DFT results

## TiNb₃Mo₂C₃ (P3m1), Ta(Ti) defect, 1/4 substitution
LAK results
remark: doubtful: it includes the strain energy of another functional's geometry
substitution energy: -0.13 eV

## MoPt₂ (Immm), (0 1 0) surface plane, d_slab = 5.9 Å
PBEsol results
mean distance to the nearest neighbour: 2.711 Å
distance between the film's outermost nuclei: 3.816 Å
shortest distance between two atoms: 2.685 Å

## InGaAl₂O₆ (R3)
SevenNet-0 (machine-learned potential) results
elastic constant C44: 59.00 GPa
highest zone-centre vibration of the computed cell: 668.0 cm⁻¹
energy of mixing from GaAlO3 and InAlO3 in the R3 structure: -0.399 meV/atom

## MgSnS₂ (P4/mmm), (1 1 0) surface plane, d_slab = 8.4 Å
LDA results
remark: doubtful: the k-mesh, or the interpolation on it, may be too coarse
work function: 3.85 eV

## manganese arsenide (Pnma)
PET-OMat-S (machine-learned potential) results
volume: 14.1 Å³/atom

## γ-InSe (R3m), sheet, 2 layers
PBE+D3(BJ) results
ionization energy: 5.63 eV

## GeSiO₄ (P2₁/c), Oᵢ⁰ defect, supercell size: 36 atoms
HSE06@PBE results
calculated widest gap near the Fermi level: 5.000 eV
calculated gap between filled and empty levels: 5.000 eV

## B2 nickel monoaluminide, (1 1 0) surface plane, d_slab = 4.0 Å
WC results
density of states within about 0.2 eV of the Fermi level: 0.713 states/eV per atom

## hcp lanthanum, (0001) surface plane, d_slab = 18.2 Å
PBE results
surface energy: 0.71 J/m2

## Sc₄S₃Se₃, 2D sheet
HSE06 results
calculated widest gap near the Fermi level: 2.434 eV
calculated gap between filled and empty levels: 2.434 eV

## Si₅C₃ (P-43m)
LDA results
Vickers hardness (empirical estimate): 19.42 GPa
longitudinal speed of sound in a polycrystal: 10.68 km/s
transverse speed of sound in a polycrystal: 6.530 km/s
elastic Debye temperature: 933.8 K

## TiCrSe₂ (P-3m1)
PBE results
lattice constant a: 3.671 Å
lattice constant c: 6.199 Å
density: 5.917 g/cm³
mean distance to the nearest neighbour: 2.623 Å
shortest distance between two atoms: 2.620 Å

## scheelite-type sodium perrhenate, (0 0 1) surface plane, d_slab = 11.5 Å
PBEsol results
surface energy: 0.19 J/m2

## Ti₃N₂ (R-3c), (0001) surface plane, d_slab = 9.5 Å
WC results
remark: doubtful: it includes the strain energy of another functional's geometry
surface energy: 3.22 J/m2

## Mg₂CdHgTe₄ (Pm), V(Mg)⁰ defect (site 1 of 2), supercell size: 32 atoms
r2SCAN results
mean outward shift of the defect site's first shell of neighbours: -0.193 Å
largest shift of a host atom: 0.289 Å

## HfZr3 (P63/mmc)
PBEsol results
volume: 22.2 Å³/atom